Computed values

The reaction Hf(NMe2)4 → C8H23HfN4* + H* (by C-H scission; Hf(NMe2)4 = tetrakis(dimethylamido)hafnium) at a full inhibitor layer of pyrrole (bound by pyrrole → C4H4N* + ½ H2; 4.7 per nm²), less one molecule per cell, on bare W(110) (1.48 nm² cell) was studied in optB88-vdW//r2SCAN+rVV10 (remark: not checked against measurements), where its transition-state energy (relative to the separated reactants) equals -0.45 eV, its activation barrier (from the adsorbed state) equals 0.87 eV, its shift of the transition-state energy by the inhibitor (inhibited less uninhibited surface, each at its best site) equals 2.48 eV and its reaction energy (from the separated reactants to the adsorbed products) equals -0.67 eV.